Calculated properties

Crystal	Symmetry	Theory	Remark	Direction-averaged κ_L (r2SCAN, 300 K, 50 nm grains) [W m-1 K-1]
In14Mg3N24Sn3Y4	P3	Boltzmann equation in r²SCAN	without scattering by electrons	4.1